Computed values

4H-SiC, Nb_Si center, in its lowest form at each charge; r2SCAN (remark: not checked against measurements); lowest principal value of the elastic dipole (positive if it expands the crystal) (charge 0) 7.0 eV; middle principal value of the elastic dipole (positive if it expands the crystal) (charge 0) 13.0 eV; highest principal value of the elastic dipole (positive if it expands the crystal) (charge 0) 16.7 eV
wurtzite GaN [P63mc], P_N–As_N center, in its lowest form at each charge; DD-r2SCAN (remark: not checked against measurements); lowest principal value of the elastic dipole (positive if it expands the crystal) (charge +2, Fermi level at the valence band top) 21.6 eV; middle principal value of the elastic dipole (positive if it expands the crystal) (charge +2, Fermi level at the valence band top) 44.4 eV; highest principal value of the elastic dipole (positive if it expands the crystal) (charge +2, Fermi level at the valence band top) 48.1 eV
diamond cubic Si, V_Si–Sb_Si center, in its lowest form at each charge; HSE06 (remark: the spin is unsure); lowest principal value of the elastic dipole (positive if it expands the crystal) (charge -1, Fermi level at the valence band top) -22.5 eV; middle principal value of the elastic dipole (positive if it expands the crystal) (charge -1, Fermi level at the valence band top) 0.3 eV; highest principal value of the elastic dipole (positive if it expands the crystal) (charge -1, Fermi level at the valence band top) 0.3 eV
monoclinic ZrO2 [P21/c], N_O–Al_Zr center, in its lowest form at each charge; DD-r2SCAN (remark: the supercell may bias an open shell's anisotropy; not checked against measurements); lowest principal value of the elastic dipole (positive if it expands the crystal) (charge +3, Fermi level at the valence band top) -5.4 eV; middle principal value of the elastic dipole (positive if it expands the crystal) (charge +3, Fermi level at the valence band top) 4.3 eV; highest principal value of the elastic dipole (positive if it expands the crystal) (charge +3, Fermi level at the valence band top) 6.7 eV
α-quartz SiO2 [P3221], N_O–B_Si center, in its lowest form at each charge; HSE06 (remark: the supercell may bias an open shell's anisotropy; not checked against measurements); lowest principal value of the elastic dipole (positive if it expands the crystal) (charge -1, Fermi level at the valence band top) -4.4 eV; middle principal value of the elastic dipole (positive if it expands the crystal) (charge -1, Fermi level at the valence band top) -3.2 eV; highest principal value of the elastic dipole (positive if it expands the crystal) (charge -1, Fermi level at the valence band top) -0.3 eV
zinc-blende GaAs [F-43m], Cu_Ga–As_Ga center, in its lowest form at each charge; DD-r2SCAN; lowest principal value of the elastic dipole (positive if it expands the crystal) (charge +1, Fermi level at the valence band top) -4.6 eV; middle principal value of the elastic dipole (positive if it expands the crystal) (charge +1, Fermi level at the valence band top) 1.3 eV; highest principal value of the elastic dipole (positive if it expands the crystal) (charge +1, Fermi level at the valence band top) 2.0 eV
2H-AlN, V_N–Sc_Al center, in its lowest form at each charge; r2SCAN (remark: not checked against measurements); lowest principal value of the elastic dipole (positive if it expands the crystal) (charge 0) 0.9 eV; middle principal value of the elastic dipole (positive if it expands the crystal) (charge 0) 6.6 eV; highest principal value of the elastic dipole (positive if it expands the crystal) (charge 0) 11.9 eV
monoclinic HfO2 [P21/c], Ta on Hf's site next to interstitial H, in its lowest form at each charge; DD-r2SCAN (remark: the pair may not be bound; not checked against measurements); lowest principal value of the elastic dipole (positive if it expands the crystal) (charge +2, Fermi level at the valence band top) -10.2 eV; middle principal value of the elastic dipole (positive if it expands the crystal) (charge +2, Fermi level at the valence band top) -2.9 eV; highest principal value of the elastic dipole (positive if it expands the crystal) (charge +2, Fermi level at the valence band top) 1.9 eV
α-Al2O3 [R-3c], La on Al's site next to a vacancy of O, in its lowest form at each charge; r2SCAN (remark: not checked against measurements); lowest principal value of the elastic dipole (positive if it expands the crystal) (charge 0) 14.4 eV; middle principal value of the elastic dipole (positive if it expands the crystal) (charge 0) 27.7 eV; highest principal value of the elastic dipole (positive if it expands the crystal) (charge 0) 28.2 eV